DFT results

We ran DFT-LDA on Pb2SbTaO6 [#38] and found that its calculated band gap is 0.6 eV.
We ran DFT (PBE) on Pt3PdGe4 [Pm] and found that its calculated band gap is 0.0 eV.
When Li2Co3BiO8 [R-3m] (on the lattice of Li2Co3TaO8) is calculated with DFT (PBE), the calculated band gap is 0.7 eV.
We ran rVV10 on In2GaAlN4 [#6] and found that its calculated band gap is 0.6 eV.
We ran SCAN on CuAu-ordered InGaSb2 (uniaxially strained by +2% along [110], zero transverse strain) and found that its calculated band gap is 0.0 eV. When unstrained Ga0.5In0.5Sb (alloy, F-43m) is measured, the band gap is 0.34 eV.
We ran GW (G₀W₀@PBEsol) on Al2AsSb [#115] (uniaxial strain ∥ [100]: -1%) and found that its calculated band gap is 1.2 eV.
We ran rSCAN on HfZrTi3N5 [#44] and found that its calculated band gap is 0.0 eV.
We ran HSE06@PBE on Rb2KInF6 [Fm-3m] (+3.6% biaxial strain in the (001) plane) and found that its calculated band gap is 7.3 eV.